Simulation summary

rev-vdW-DF2 predicts that the F/Cu(100) adlayer (10.2 F/nm²) (remark: this method missed its lab check on pure metals) has an E_ads per F atom vs. gas-phase HF − ½ H₂, negative when exothermic of -0.22 eV. r2SCAN+rVV10 gives an N atom (bonded to 2 C and Sn, and to Si of the surface; one of 2 alike) of intact adsorbed Sn(NMe2)4 on dried a-SiO₂ with strained, exposed Si atoms and 1.4 free OH groups per nm² (coverage 0.69 × 10¹⁴ cm⁻²) (remark: one small patch, and a learned potential made the glass; the surface is metastable, as it has a lower form) a shortest N-C bond distance of 1.48 Å, a largest bonded N–C distance of 1.49 Å, a N–Sn bond length of 2.34 Å, a r(N_ads–Si_surf) of 1.90 Å and a z coordinate relative to the highest non-hydrogen atom of the slab without adsorbate of 0.8 Å. HSE06 ΔSCF on r2SCAN+rVV10 geometries predicts that a C atom (in C6H6N; bonded to H and 2 C, and to Si of the surface) of reacted aniline (split into C6H6N (on Si) and H (on N)) on clean β-Si₃N₄(101̄0) surface (coverage 0.76 × 10¹⁴ cm⁻²) (remark: its lab check passed, but had no case like this; other products may be lower; less sure, as electrons probably drifted into a level that the hole pulls down) has a BE(C 1s) relative to E_vac of the surface prior to adsorption (single-line experimental calibration) of 291.60 eV. RPBE//rev-vdW-DF2 gives Ta(CH₃O)₄(NH₃)(ads) → Ta(CH₃O)₄(NH₂)(ads) + H(ads) on ε-TaN(101̄1) (N termination) (remark: this method puts whole depositions too far uphill; a bond is so stretched that an adsorbate may be little more than its pieces) a ΔE_rxn (species adsorbed separately) of -0.60 eV. r2SCAN+rVV10//rev-vdW-DF2 predicts that the dissociation step *CCCH₂CC(O)O → *CCH₂CC(O)O + *C on the (100) facet of Ir (remark: not checked against measurements) has a ΔE_rxn (species adsorbed separately) of -0.68 eV. r2SCAN+rVV10 gives the reaction As-Se + HCl → As-Cl + H-Se of one molecule with one As-Se bond in a-As₂Se₃ (for cleavage of one 2.42 Å bond selected for a low transition-state energy, where the attacked As has 3 Se neighbors and the departing Se has 2 As neighbors, with an As–Se–As angle of 105°) (remark: a learned potential made the glass) a zero-point contribution to the precursor-state energy (referenced to the gas-phase molecule and pristine glass) of 0.03 eV. DD-PBE0 on HSE06 geometries gives the Zr–Mg complex (Zr_Al–Mg_Al) in 2H-AlN (charge +1, spin 1/2, about Cs symmetry, nucleus: Al with 4 N at 1.87 to 1.91 Å, 1.91 Å from the atom with the most spin) a ²⁷Al nuclear quadrupole coupling constant (NQCC) of 5.53 MHz and a ∫(ρ↑ − ρ↓) dV over the atom's Voronoi cell of -0.004 electrons. PBEsol with a finer k-mesh on r2SCAN+rVV10 geometries gives a wurtzite Al₀.₆₇Sc₀.₃₃N(0001) thin-film capacitor with its top and bottom Al(111) electrodes shorted together (8 cation planes thick, ordered alloy with zigzag chains of the rarer cation, fcc Al strained to fit the film, abrupt single-domain model, polarized from bottom to top, with one N vacancy in the outermost layer at the bottom interface, one per 55 Å², neutral cell) (remark: not checked against measurements; an electrode reconstructed) a ΔE_vac (ref. N₂, 0 K, uncorrected) of 3.21 eV. DFT-r2SCAN predicts that BaF₂ (barium fluoride) (space group Fm3̄m) (fluorite structure, (001)[100] shear, other stress components relaxed) has an interatomic distance of the F-F neighbours stretched most by the load at 0% strain in shear of 3.097 Å, an interatomic distance of the F-F neighbours stretched most by the load at 1.4% strain in shear of 3.116 Å, an interatomic distance of the F-F neighbours stretched most by the load at 3.5% strain in shear of 3.145 Å, an interatomic distance of the F-F neighbours stretched most by the load at 7% strain in shear of 3.195 Å, an interatomic distance of the F-F neighbours stretched most by the load at 10.5% strain in shear of 3.246 Å and an interatomic distance of the F-F neighbours stretched most by the load at 14% strain in shear of 3.297 Å. DFT-r2SCAN gives Mn on a Ru site at the Σ7 (321)[1̄11] symmetric tilt grain boundary of CsCl-structured RuAl (solute on the Ru site 2.2 Å away from the interface plane, boundary area of 1.00 nm² per solute atom) (remark: not checked against measurements) an impurity segregation energy with respect to a substitutional lattice site in bulk RuAl (negative if bound) of -0.08 eV. rev-vdW-DF2 predicts that an adsorbed Ta atom on the Si-terminated TaSi₂(101̄2) surface precovered with 2.6 SiCl/nm² (slab area 1.53 × 10⁻¹⁴ cm² per cell) (remark: this method missed its lab check on clean surfaces) has a formation energy relative to Ta(s) of 0.57 eV and a weakening of adsorption relative to the clean surface (positive if weaker) of -0.35 eV. r2SCAN+rVV10 gives AlN (wurtzite), Zn content 8.33% and Zr content 8.33% of cation sites (Al₄₀Zn₄Zr₄N₄₈ SQS (one configuration), (0001) film strained biaxially by 0%, homogeneous +P to -P or reverse switching through the layered hexagonal structure) (remark: not checked against measurements) a polarization reversal barrier of 358.0 meV per formula unit, an energy of the switched state relative to the initial state, with the dopant sites unchanged of 1.0 meV per formula unit and a spontaneous polarization P_s (half the switched charge along c) of 125.2 μC/cm². DFT-HSE06 gives the Li–Lu complex (Liᵢ–Lu_Hf) in m-HfO₂ (lowest-energy structure taken separately for each charge) (remark: the supercell may bias an open shell's anisotropy; it may have changed its form; not checked against measurements) a formation energy relative to the unstrained crystal at +1.5% hydrostatic volume strain, charge +1, Fermi energy at the valence band edge of -204 meV and a strain-induced shift in formation energy for charge state q = +1 with E_F at the valence band maximum, uniaxial stress along [100], ε = -1% of 40 meV. PBEsol on HSE06 geometries predicts that the C–Al complex (C_Si–Al_Si) in beta-SiC (3C polytype, charge 0, spin 1/2, about Cs symmetry, nucleus: Si with 4 C at 1.88 to 1.93 Å, 3.31 Å from the atom with the most spin, mean of 2 alike) (remark: the isotropic part lacks core polarization) has an isotropic HFCC of ²⁹Si of 3.82 MHz and a b(²⁹Si) (A∥ = a + 2b) of -0.18 MHz. r2SCAN on HSE06 geometries gives a substitutional Tc impurity at the Al site in alpha-Al₂O₃ (charge +1, spin 3/2, about C3 symmetry, nucleus: Al with 6 O at 1.84 to 1.99 Å, 3.56 Å from the atom with the most spin, mean of 3 alike) a ²⁷Al nuclear quadrupole coupling constant (NQCC) of 2.59 MHz and a ∫(ρ↑ − ρ↓) dV over the atom's Voronoi cell of 0.005 electrons. r2SCAN+rVV10 predicts that hexafluoroacetylacetone (enol) adsorbed on bare wurtzite ZnO(10-10) (0.75 intact molecules per nm²) (remark: at best metastable, as a reacted form is lower in r2SCAN+rVV10) has a largest-magnitude change in C-F bond length on adsorption (signed) of 0.037 Å. DFT-r2SCAN predicts that an In atom (bonded to 5 O; 3.98 Å from the defect) at an O vacancy (charge +2; the missing O was bonded to 1 In and 2 Ga; nearest metals Ga at 2.6 Å, In at 2.6 Å, Ga at 2.8 Å, Ga at 3.0 Å and Ga at 3.2 Å) in amorphous In-Ga-Zn oxide (In:Ga:Zn = 1:4:1) (remark: such values missed their lab check, which had only other elements; a learned potential made the glass; the sign means little, as η is near 1) has a nuclear quadrupole interaction constant C_Q(¹¹⁵In) of 66 MHz and an electric field gradient asymmetry parameter of 1. ωB97M-V/SMD//B3LYP-D4 gives the aqueous cleavage of the Ge-Ge bond of GeH2-Ge on an edge of a ten-atom cage cut from germanium and capped with H, as on a (100) face (a cluster model of germanium) by OH⁻ (3 additional explicit water molecules, 1 M etchant, direct pathway without adduct formation) (remark: this method missed its lab check; ωB97M-V's barriers for Ge and SiGe are far above those from measured etch rates) an overall free-energy barrier ΔG‡ (25 °C, largest climb from the reactants or any earlier minimum) of 116.0 kJ mol⁻¹, a log10 of the pseudo-first-order Eyring rate constant per bond in s⁻¹ at 25 °C and 1 mol/L etchant of -7.5 and a log_10 of the second-order transition-state theory rate constant per bond in M⁻¹ s⁻¹ (25 °C, dilute limit) of -7.5. r2SCAN+rVV10 predicts that the band of the umbrella of CH3 bonded to N (4 modes per cell) at the reacting site after the step Hf(NEtMe)4 → Hf(NEtMe)3* + NEtMe* on clean germanium (100) surface with p(2×2) dimer buckling (computational cell 1.3 nm² in area) (remark: the product may have lower forms) has a ν̃_harm of the band's lowest-wavenumber component of 1417 1/cm and an upper end of the band's harmonic frequency range of 1435 1/cm. optB86b-vdW gives monolayer WS2 on a polar monolayer of α-In2Se3 (√7×√7 on 2×2 cells, rotated by 19°, the polar layer strained to fit, the polar layer's dipole towards WS2, which lies on its fourfold side) (remark: not checked against measurements) a valence-band maximum (VBM) vs. vacuum above the slab of -5.487 eV and an E_C − E_vac,top of -4.699 eV. one-shot HSE06 on r2SCAN+rVV10 orbitals and geometries predicts that an isolated slab with 8 metal-atom layers built from bulk ferroelectric Pca21 Hf₀.₅Zr₀.₅O₂ in the (011) orientation (polarized along c, alternating planes of hafnium and zirconium, F⁻ attached to the positive face and fluorine substituted for oxygen on the negative face, 2 of each per 37 Å²) (remark: not checked against measurements; it may have no barrier to the lower form; only metastable; the k-mesh can miss a band edge) has an electron affinity from the bulk CBM at the positive polar surface of 1.15 eV and a χ (bulk CBM, P⁻ surface) of 0.93 eV. LAK on r2SCAN geometries predicts that an O atom (bonded to 1 In and 3 Zn; 2.72 Å from the defect) at an O vacancy holding one H (charge -1; as H on metal; the missing O was bonded to 1 In and 3 Zn; nearest metals Zn at 1.7 Å, In at 1.8 Å, Zn at 2.2 Å, Zn at 2.5 Å and Zn at 3.5 Å) in amorphous In-Ga-Zn-O (In:Ga:Zn = 1:1:2) (remark: such values missed their lab check; a learned potential made the glass; it may ionize in a larger cell; metals trap two of the electrons, and in HSE06 such forms are almost never as stable as charge +1) has an electric quadrupole coupling constant C_Q of the O-17 nucleus of -1.55 MHz. r2SCAN+rVV10 predicts that a Cl atom (bonded to Hf; Cl-Hf 2.31 Å) of intact adsorbed HfCl4 on bare β-Ga2O3(010) (coverage 0.73 per nm²) (remark: the surface is metastable, as it has a lower form; at best metastable, as a reacted form is lower; a bond of the surface opens) has a z coordinate relative to the highest non-hydrogen atom of the slab without adsorbate of 2.1 Å. r2SCAN+rVV10 predicts that the reaction La-O + H2 → La-H + H-O of one molecule with one La-O bond in a-La₂Si₂O₇ (for one 2.53 Å bond chosen as representative, with 8 O around the La under attack and 4 La around the leaving O, at 93°, 103° and 111° to the bond) (remark: barely checked against measurements; a learned potential made the glass; other bonds change too; probably about 0.2 eV too low, to judge by coupled cluster on molecules; the search is unsure in glasses with a metal; counted from a lower form of the glass) has an E(TS) − E(free molecule) − E(empty glass) of 2.06 eV. r2SCAN + transition-state theory with a kT/h prefactor predicts that the •Si≡N3 defect near the interface of Si₃N₄ on polar-face Al₀.₂₅Ga₀.₇₅N (1.0 Å into the amorphous Si3N4 from interface 2, the N face, (000-1), of Al0.25Ga0.75N against Si3N4, total charge 0, reaction: Si-H + H′2 → Si-H′ + HH′) (remark: one path at one site in one model; not checked against measurements) has an order of magnitude, log10(k/s⁻¹), of the forward rate with zero-point vibrational energy correction at 125 °C of -8.3, an order of magnitude, log10(k/s⁻¹), of the forward rate with zero-point vibrational energy correction at 400 °C of 0.6, a log10(k_reverse [s⁻¹]) at 125 °C, incl. ZPE of -17.6 and a log10(k_reverse [s⁻¹]) at 400 °C, incl. ZPE of -4.9. transition-state theory with Eckart tunneling on ωB97M-V//ωB97X-D3(BJ) gives the gas-phase ligand exchange Sn(CH3)4 + Si2H6 → SnH(CH3)3 + CH3SiH2SiH3 (remark: not checked against measurements) a log₁₀ reaction probability per collision (100 °C, high-pressure limit) of -39.1, a log₁₀ reaction probability per collision (200 °C, high-pressure limit) of -31.8, a log₁₀ reaction probability per collision (300 °C, high-pressure limit) of -27.1 and a log₁₀ reaction probability per collision (400 °C, high-pressure limit) of -23.8. DFT-r2SCAN predicts that a Ga atom (bonded to 5 O; 2.96 Å from the defect) at an O vacancy (charge +2; the missing O was bonded to 3 Ga and 1 Zn; nearest metals Ga at 1.9 Å, Ga at 2.3 Å, Zn at 2.5 Å, Ga at 2.8 Å and Ga at 3.0 Å) in amorphous Ga-Zn oxide (Ga:Zn = 5:1) (remark: not checked against measurements; a learned potential made the glass; includes a lasting rearrangement of the glass; without the cell's charged background, about 0.2 eV higher per unit of positive charge; with the core hole its sign may differ) has an initial-state Ga 1s core-level shift (CLS) from the mean Ga binding energy in the defect-free film of 0.34 eV and an initial-state contribution to the Ga 1s binding energy shift, referenced to the same atom with no defect present of 0.21 eV. DFT (LDA) predicts that polar orthorhombic Hf₀.₅Zr₀.₅O₂ (space group 29) with cation-site Sr at 3.12% and compensating O vacancies on 1.56% of the O sublattice ((001) film under -3% biaxial strain, one quasirandom Zr₁₆Hf₁₅SrO₆₃ supercell, lowest of the unconstrained polarization-reversal paths found, 32 f.u. reversed) (remark: not checked against measurements; the path passes a structure below both polar states) has a polarization reversal barrier of 26.4 meV per formula unit. harmonic transition-state theory on rev-vdW-DF2 gives the reaction MoH2Cp2* → MoH2(cyclo[CCHCHCHCH])(Cp)* + H* on Mo(321) (remark: this method missed its lab check on barriers; an adsorbate's ring lies on the surface, and has nearly left its metal; it probably has a faster way to split) a decadic logarithm of the forward rate coefficient in s⁻¹ at 200 °C of 9.5, a decadic logarithm of the forward rate coefficient in s⁻¹ at 300 °C of 9.9, a decadic logarithm of the forward rate coefficient in s⁻¹ at 400 °C of 10.2 and a log10(k_rev/s⁻¹) at 300 °C, per site at unit coverages of -3.7. LAK on r2SCAN geometries predicts that an H atom (neighbours In at 1.84 Å (which has 4 O), In at 1.93 Å (5 O); nearest O at 2.61 and 2.64 Å; H at 2.09 Å) at an O vacancy holding two H (charge 0; as two H on metals; the missing O was bonded to 3 In and 1 Zn; nearest metals In at 2.2 Å, Zn at 2.2 Å, In at 2.3 Å, In at 2.5 Å and Ga at 3.2 Å) in amorphous In-Ga-Zn-O (In:Ga:Zn = 4:1:1) (remark: such values missed their lab check, which had only other elements; a learned potential made the glass) has a ²H quadrupole coupling constant C_Q of 0.049 MHz and an electric field gradient asymmetry parameter of 0.48. r2SCAN + harmonic transition-state theory gives O-vacancy defect near the interface between HfO₂ and Ge(001) (0.4 Å into the amorphous HfO2 from interface 1, the upper (001) face of Ge against HfO2, total charge 0, reaction: the O vacancy + H2 → 2 H on its cations) (remark: one path at one site in one model; the bonds that change differ from those named; only H's modes are counted; no tunnelling; not checked against measurements) a k_H/k_D for the forward reaction at 125 °C of 1.9, a k_H/k_D for the forward reaction at 400 °C of 1.7, a k_H/k_D for the reverse reaction at 125 °C of 1.4 and a k_H/k_D for the reverse reaction at 400 °C of 1.3. HSE06 ΔSCF on r2SCAN+rVV10 geometries predicts that a surface Ga atom (bonded to 3 N, and to F of the adsorbate; 0.1 Å below the adsorbate-free surface's top heavy atom; Ga-N 1.83 to 1.93 Å, Ga-adsorbate F 2.04 Å) beside intact adsorbed SiF4 on pristine GaN (101̄0) facet (coverage 1.01 × 10¹⁴ cm⁻²) (remark: its lab check passed, but had no case like this; partly dissociated, with a bond stretched by over 18%; its calibration, in a metal, may not carry over) has a BE(Ga 2p3/2) relative to E_vac of the surface prior to adsorption (single-line experimental calibration) of 1122.16 eV.